{"formula": "B1 SrS", "case": "(110) surface, 12.7 Å film", "xc": "SCAN", "remark": "doubtful: it includes the strain energy of another functional's geometry", "surface energy per unit area [J m⁻²]": 0.94}
{"formula": "IrPtSi2", "sg": "P2_1/m", "case": "(010) surface, 7.1 Å film", "xc": "PBE", "remark": "doubtful: it includes the strain energy of another functional's geometry", "surface energy per unit area [J m⁻²]": 1.90}
{"formula": "MgZn2O3", "sg": "P3m1", "case": "(11-20) surface, 4.9 Å film", "xc": "r²SCAN+D3(BJ)-ATM", "surface energy per unit area [J m⁻²]": 1.43}
{"formula": "FeB-type HfSi", "sg": "Pnma", "case": "(001) surface, 10.4 Å film", "xc": "CHGNet 0.3.0 (machine-learned potential)", "surface energy per unit area [J m⁻²]": 1.37}